- MgVSi$_2$O$_6$ (C2/c): DFT-HSE06 theoretical band gap 3.4 eV
- Sr$_3$GeO$_5$ (Pa-3): DFT-PBEsol rigidity modulus 39 GPa, Young's modulus 102 GPa
- L12 trititanium aluminide: DFT-r2SCAN absolute DOS spin polarization at E$_F$ 0.00 %
- Sc2PtAs (Cmcm): DFT-r2SCAN rigidity modulus 32 GPa, Young's modulus 88 GPa
- Ba$_2$MgMoO$_6$(210) slab (Fm-3m): r2SCAN+rVV10 γ$_{surf}$ 1.4 J/m^2
- ZnAl$_{31}$As$_{31}$Po (R3m): Slack's formula on r2SCAN's elastic constants lattice thermal conductivity at room temperature from the Slack model 2.6 W/(m K)
- Mg$_{10}$In$_2$O$_{13}$ (P-1): DFT-r2SCAN formation enthalpy -2.7 eV atom⁻¹
- TaNb$_2$AuC$_2$S(0001) slab (P3m1): DFT-r2SCAN (remark: on the Au side of (0001), next to Au) r2SCAN dissociative adsorption energy of H$_2$O (adjacent fragments) 1.05 eV
- KZr$_2$N$_3$ (P-3m1): DFT-r2SCAN mean atomic volume 14 Å³ per atom
- Co16Al15B (P-1): DFT-r2SCAN formation enthalpy -0.5 eV atom⁻¹
- ZnFe2(SeO3)4 (Pc): r2SCAN+U mean atomic volume 14 Å³ per atom
- Mg8SbTe6I (Pmn21): DFT-HSE06 theoretical band gap 2.8 eV